Calculated properties

gas-phase dissociative electron attachment e⁻ + MeNHNH2 → NH2NHCH2 + H⁻, parent molecule: methylhydrazine / ωB97M-V//ωB97X-D3(BJ) (remark: not checked against measurements) / thermochemical threshold energy at 0 K: 3.13 eV
Si–O bond cleavage by aqueous OH⁻ in the low-k organosilicate cluster model Si(CH$_3$)$_2$(OH)-OSiH$_3$, 3 further explicit waters, etchant at 1 mol/L, associative path / ωB97M-V/SMD//B3LYP-D4 (remark: this method missed its lab check; the change with temperature is unreliable) / Gibbs energy barrier at 80 °C (largest rise from the reactants or any minimum reached first): 69.1 kJ/mol / log10 of the Eyring rate per bond in s⁻¹ (80 °C, 1 mol/L of etchant): 2.7
hexagonal HfMoP [P$\bar{6}$2m], r2SCAN structure / LAK + Boltzmann transport with a constant mean free path (remark: the same calculation in r2SCAN missed its lab check; the mean Hall coefficient's sign depends on the scattering that is assumed; so anisotropic that a polycrystal's value can lie far from the mean) / ordinary weak-field Hall coefficient at 295 K (negative if electron-like) (field along a): 5.28 ×10⁻¹⁰ m³/C / ordinary weak-field Hall coefficient at 295 K (negative if electron-like) (field along c): -7.55 ×10⁻¹⁰ m³/C / ordinary weak-field Hall coefficient at 295 K (negative if electron-like) (averaged over directions): 1.00 ×10⁻¹⁰ m³/C
elementary step Ta(CH$_3$O)$_3$(NH)(ad) → Ta(CH$_3$O)$_3$(ad) + NH(ad) on ε-TaN(10$\bar{1}$1) terminated by N atoms / harmonic transition-state theory on rev-vdW-DF2 (remark: this method missed its lab check on barriers; the saddle has no imaginary mode on a rigid slab) / log10 of the forward rate constant in s⁻¹ (200 °C): 7.6 / log10 of the forward rate constant in s⁻¹ (300 °C): 8.6 / log10 of the forward rate constant in s⁻¹ (400 °C): 9.4 / log10 of the backward rate constant in s⁻¹ (300 °C, per site at unit coverages): 7.4
amorphous In-Zn-O with In:Zn = 1:5, Zn atom (bonded to 4 O; 3.32 Å from the defect) at an O vacancy holding one H (charge +1; as H on metal; the missing O was bonded to 1 In and 4 Zn; nearest metals Zn at 1.8 Å, Zn at 2.2 Å, In at 2.2 Å, Zn at 2.6 Å and Zn at 2.7 Å) / DFT-r2SCAN (remark: such values missed their lab check; a learned potential made the glass) / quadrupole coupling C_Q of ⁶⁷Zn: -10.0 MHz / field-gradient asymmetry η: 0.89
low-density amorphous InGaZnO$_4$ (4.75 g/cm³), O atom (bonded to 1 In, 1 Ga and 1 Zn; 2.90 Å from the defect) at an O vacancy holding one H (charge +1; as H on metal; the missing O was bonded to 2 In and 1 Ga; nearest metals Ga at 1.7 Å, In at 2.1 Å, Zn at 3.3 Å, In at 3.4 Å and In at 3.6 Å) / DFT-r2SCAN (remark: such values missed their lab check; a learned potential made the glass; includes a lasting rearrangement of the glass) / quadrupole coupling C_Q of ¹⁷O: 5.40 MHz / field-gradient asymmetry η: 0.50
Si-N cleavage reaction in the SiN_x wet etch by aqueous HF (model cluster Si(OH)$_3$-NHSiH$_3$), 3 further explicit waters, etchant at 1 mol/L, associative path / ωB97M-V/C-PCM//B3LYP-D4 (remark: this method missed its lab check; ωB97M-V's Si-N barriers are far below those from measured etch rates) / Gibbs energy barrier at 25 °C (largest rise from the reactants or any minimum reached first): 48.4 kJ/mol / log10 of the Eyring rate per bond in s⁻¹ (25 °C, 1 mol/L of etchant): 4.3
amorphous Si3N4 with 4.3 NH2 and 4.3 NH per nm², reaction N-H* + HfCp2Me2 → N-Hf(C5H5)2Me* + CH4 (HfCp2Me2 = bis(cyclopentadienyl)dimethylhafnium), 1.16 nm² cell / r²SCAN+rVV10 (remark: one patch of a glass that a learned potential made; the slab has a lower form) / H-C distance at the transition state (a bond that the reaction forms): 1.43 Å / Hf-N distance at the transition state (a bond that the reaction forms): 2.30 Å / N-H distance at the transition state (a bond that the reaction breaks): 1.29 Å / Hf-C distance at the transition state (a bond that the reaction breaks): 2.62 Å / lower bound on the transition state's imaginary frequency: 1232 cm-1 / zero-point correction to the transition-state energy (relative to the separated reactants): 0.01 eV
cubic CuBe [Pm$\bar{3}$m], (001) top surface, current in that plane and perpendicular to [100], single crystal with fully diffuse surfaces / r²SCAN + a Boltzmann size-effect model (remark: not checked against measurements; its bulk resistivity comes from a calculation that missed its lab check) / square-wire resistivity at 295 K (5 nm wide): 13.0 μΩ cm / square-wire resistivity at 295 K (10 nm wide): 8.66 μΩ cm / square-wire resistivity at 295 K (20 nm wide): 6.34 μΩ cm
AlCl3 adsorbed on bare WC(0001), ending in W, coverage 1.14 per nm², intact / r²SCAN+rVV10 (remark: at best metastable, as a reacted form is lower in r2SCAN+rVV10) / net Bader charge on the adsorbate: -0.51 e / work function change on adsorption: -0.09 eV
carbon-bridged OSG (SiCOH) with bridging CH$_2$:O = 1:3 (model Si$_{32}$C$_{16}$O$_{48}$H$_{32}$), reaction Si-O + H2 → Si-H + H-O of one molecule with one Si-O bond, at one 1.63 Å bond picked for a low transition state, with the attacked Si bonded to 3 O and 1 C, and the leaving O to 2 Si at an angle of 127° to the bond / rev-vdW-DF2 on r²SCAN+rVV10 geometries (remark: barely checked against measurements; the glass is a bond-switching model; probably about 0.2 eV too low, to judge by coupled cluster on molecules; the highest of 2 saddles) / transition-state energy (relative to the free gas and the empty glass): 2.30 eV / activation barrier (from the molecule's lowest state beside the bond): 2.37 eV
HfO$_2$ (tetragonal, P42/nmc, (100) orientation) between the Si-terminated (001) faces of two CoSi$_2$ electrodes shorted together, 8 cation planes thick, clamped to the polar phase's lattice, pseudocubic indices, fourfold axis in the plane along the polar phase's long axis, fluorite-type CoSi2 strained to fit the film, abrupt single-domain model / HSE06 band edges on the r²SCAN+rVV10 line-up (remark: this method missed its lab check; the electrode is strained by up to 5.6%; the film's middle turned polar) / electron barrier (mean of both interfaces): 2.40 eV / hole barrier (mean of both interfaces): 3.65 eV
bare NiSi(010), in the setting Pnma, whose b is the shortest axis, C atom (bonded to 3 H and Si) of intact adsorbed SiMeCl3, coverage 0.89 per nm² / RPBE ΔSCF on r²SCAN+rVV10 geometries (remark: its lab check passed, but had no case like this; the thin slab distorts; the surface is metastable, as it has a lower form; at best metastable, as a reacted form is lower) / core-level C 1s binding energy (from the Fermi level, calibrated to one measured line): 284.42 eV
the gas-phase dissociative electron attachment e⁻ + CF3OCF=CF2 → CF2CFO + CF3⁻, parent molecule: perfluoro(methyl vinyl ether) / r²SCAN-D4//ωB97X-D3(BJ) (remark: not checked against measurements) / thermochemical threshold energy at 0 K: 0.45 eV
a regular Si-Si bond with added 2 H near the interface of Si4O5N2 on Si(001), 1.0 Å into the Si from interface 1 / DFT-r2SCAN (remark: one site in one model; not checked against measurements) / passivation reaction energy (negative if exothermic) exchanging atoms with H2 molecules (Fermi level at mid-gap of Si): -0.06 eV
TaSi2 [P6222], Mo migration by the vacancy mechanism, on Ta's site, paired with a vacancy of Ta, rich limits set by the pure elements or spontaneous vacancies, ignoring other compounds / PBEsol on r²SCAN geometries (remark: the same calculation in r2SCAN missed its lab check; an upper bound; a lower path may be missing; diffusion in real samples may be far faster) / activation energy of diffusion with equilibrium vacancies (Ta-rich): 8.86 eV / activation energy of diffusion with equilibrium vacancies (Si-rich): 7.11 eV
cubic LiTl [Pm$\bar{3}$m], r2SCAN structure / PBEsol + Boltzmann transport with a constant mean free path (remark: the same calculation in r2SCAN missed its lab check) / ordinary weak-field Hall coefficient at 295 K (negative if electron-like): -0.139 ×10⁻¹⁰ m³/C
a-TiO$_2$ (4.1 OH/nm²), reaction O-H* + Ru(tmm)(CO)3 → O-Ru(CO)3(tmm·H)* (Ru(tmm)(CO)3 = tricarbonyl(trimethylenemethane)ruthenium) at a full inhibitor layer of aniline (bound by aniline + OH* → C6H6N* + H2O; 2.7 per nm²), less one molecule per cell,, 1.46 nm² cell, gas at 10 Pa / transition-state theory on HSE06-D3(BJ)//r²SCAN+rVV10 (remark: not checked against measurements; an unconfirmed saddle; one patch of a glass that a learned potential made; the product can fall back, so it assumes a further step that takes 1 s; with estimated vibrations) / log10 of the net rate per site in s⁻¹, ignoring competing reactions (150 °C): -4.0 / log10 of the net rate per site in s⁻¹, ignoring competing reactions (250 °C): -5.9 / log10 of the net rate per site in s⁻¹, ignoring competing reactions (350 °C): -7.2
ZnO (zinc(II) oxide), substitutional Fe on the Zn site, charge +1, 5 unpaired electrons, no free-carrier scattering, 1e20 defects/cm³, averaged over directions / PBEsol (partly with r²SCAN force constants) + T-matrix and Boltzmann transport (remark: the same calculation in r2SCAN missed its lab check on dopants that give free carriers; the defect's scattering is probably a little low; leaves out scattering by the defect's spin or reorientation) / lattice thermal conductivity at 300 K (with only the defect's force-constant change): 43.6 W/(m K)
gas-phase reaction between VOCl$_3$ and CH$_3$OH yielding the addition product V(CH$_3$O)(OH)Cl$_3$ / transition-state theory with Eckart tunneling on r²SCAN-D4//ωB97X-D3(BJ) (remark: not checked against measurements; may be far slower at low pressure) / log10 of the rate constant in cm³ molecule⁻¹ s⁻¹ (100 °C, high-pressure limit): -25.9 / log10 of the rate constant in cm³ molecule⁻¹ s⁻¹ (200 °C, high-pressure limit): -23.6 / log10 of the rate constant in cm³ molecule⁻¹ s⁻¹ (300 °C, high-pressure limit): -22.0 / log10 of the rate constant in cm³ molecule⁻¹ s⁻¹ (400 °C, high-pressure limit): -20.8
methylated amorphous SiO$_2$ with 2.8 Si-CH$_3$/nm² and 1.4 OH/nm² (model of SiOCH), (2,4-dimethylpentadienyl)(ethylcyclopentadienyl)ruthenium adsorbed on a full inhibitor layer of bis(dimethylamino)dimethylsilane (bound by SiMe2(NMe2)2 + H* → SiC4H12N* + C2H7N; 0.7 per nm²), 1.45 nm² cell / transition-state theory on ωB97M-V//r²SCAN+rVV10 (remark: not checked against measurements; one patch of a glass that a learned potential made; the slab may have a lower form; with estimated vibrations) / Arrhenius activation energy of molecular desorption (250 °C): 0.73 eV / log10 of the rate constant of molecular desorption in s⁻¹ (150 °C): 10.1 / log10 of the rate constant of molecular desorption in s⁻¹ (250 °C): 11.8 / log10 of the rate constant of molecular desorption in s⁻¹ (350 °C): 12.9
HfZrO4 [Pc], vacancy of O, on the O site with 2 Hf + 2 Zr neighbours at a mean 2.19 Å, net spin 0 μB at charge 0 and 1 μB at charge -1, in a metastable form at charge 0 / DD-r²SCAN + one-dimensional multiphonon theory with HSE06 coupling (remark: from an extrapolated curve; near or past the s-wave limit, so it only shows fast capture; such values missed their lab check badly, and real capture can be far faster) / direct multiphonon capture cross-section at 300 K (electron capture at charge 0): 3.8e-14 cm²
bare W(110), surface W atom (bonded to H and 10 W, and to C and Hf of the adsorbate; 0.1 Å above the adsorbate-free surface's top heavy atom) beside reacted HfCp2Cl2 (split into C10H9ClHf (on W), H (on W) and Cl (on W)), coverage 0.88 per nm² / r²SCAN ΔSCF on r²SCAN+rVV10 geometries (remark: its lab check passed, but had no case like this; other products may be lower) / core-level W 4f7/2 binding energy (from the Fermi level, calibrated to one measured line): 31.27 eV / core-level W 4f7/2 binding-energy shift (relative to the substrate's own line): -0.12 eV / initial-state part of the W 4f7/2 shift (relative to the substrate's own line): -0.08 eV / final-state (screening) part of the W 4f7/2 shift (relative to the substrate's own line): -0.04 eV
sapphire (aluminium oxide), substitutional Fe on the Al site, charge +1, spin 1, about C1 symmetry, nucleus: O with 3 Al at 1.89 to 2.01 Å and 1 Fe at 1.91 Å, 1.91 Å from the atom with the most spin / DD-PBE0 on HSE06 geometries / isotropic ¹⁷O hyperfine coupling a: 0.01 MHz / axial ¹⁷O hyperfine coupling b (A∥ = a + 2b): 3.82 MHz / quadrupole coupling eQVzz/h of ¹⁷O: -4.36 MHz / net spin on the atom (in its Voronoi cell): -0.022 electrons
amorphous In-Ga-Zn oxide (In:Ga:Zn = 1:3:2), Ga atom (bonded to 6 O; to 4 O without the defect; 3.80 Å from the defect) at interstitial H (charge -1; as H on metal; nearest metals In at 1.7 Å, Zn at 1.9 Å, Ga at 2.3 Å, Ga at 2.9 Å and In at 3.3 Å) / DFT-r2SCAN (remark: such values missed their lab check; a learned potential made the glass; usually not the lowest form at this charge) / quadrupole coupling C_Q of ⁷¹Ga: 26.1 MHz / field-gradient asymmetry η: 0.76
bixbyite indium sesquioxide, In monovacancy, on the In site with 6 O neighbours at a mean 2.19 Å, net spin 0 μB at charge -1 and 1 μB at charge -2, in a metastable form at charge -1 / DD-r²SCAN (remark: one charge is never the lowest (negative U); a lower electronic state was found; the carrier changes its orbital on the way; the host also self-traps holes; such barriers missed their lab check, and real ones can be far lower) / classical capture barrier from the configuration-coordinate curves (hole capture at charge -2): 0.10 eV / Marcus capture barrier (hole capture at charge -2): 0.11 eV
gas-phase ion-pair formation e⁻ + Mg(OH)(OMe) → Mg(OH)⁺ + OCH3⁻ + e⁻ / r²SCAN-D4//ωB97X-D3(BJ) (remark: not checked against measurements) / thermochemical threshold energy at 0 K: 9.86 eV
cubic rocksalt (B1) Al$_{0.75}$Sc$_{0.25}$N with 25% gallium substitution on the cation sublattice, stress-free, one quasi-random Al24Sc12Ga12N48 cell / r²SCAN+rVV10 / lattice constant a: 4.211 Å
the reaction NHN* → N2* + H* on Ru(10-15) / harmonic transition-state theory on r²SCAN+rVV10//rev-vdW-DF2 (remark: the same calculation in rev-vdW-DF2 missed its lab check on barriers) / log10 of the forward rate constant in s⁻¹ (200 °C): 3.2 / log10 of the forward rate constant in s⁻¹ (300 °C): 5.0 / log10 of the forward rate constant in s⁻¹ (400 °C): 6.2 / log10 of the backward rate constant in s⁻¹ (300 °C, per site at unit coverages): 1.0
Si nitride Si-N bond cleavage by F⁻ (Si(NH$_2$)$_2$(OH)-N(SiH$_3$)$_2$ cluster, water as solvent), 3 further explicit waters, etchant at 1 mol/L, associative path / ωB97M-V/SMD//B3LYP-D4 (remark: this method missed its lab check; ωB97M-V's Si-N barriers are far below those from measured etch rates) / gas-phase electronic part of the Gibbs energy barrier at 25 °C: -72.1 kJ/mol / continuum solvation part of the Gibbs energy barrier at 25 °C: 82.6 kJ/mol / zero-point part of the Gibbs energy barrier at 25 °C: 13.5 kJ/mol / thermal enthalpy part of the Gibbs energy barrier at 25 °C: -5.9 kJ/mol / entropic (-TΔS) part of the Gibbs energy barrier at 25 °C: 68.7 kJ/mol
gaseous WCl5(NHMe2)⁺, singlet, cation of: pentachloro(dimethylamine)tungsten / ωB97X-D3(BJ) / zero-point energy: 2.870 eV
W-site Ru in amorphous W$_{36}$Si$_{14}$N$_{50}$, mean over sites / DFT-r2SCAN (remark: not checked against measurements; a learned potential made the glass; only 2 sites gave a value; sites were chosen for an easy hop of the host's atom) / binding energy to a neighbouring W vacancy (positive if they attract): -0.21 eV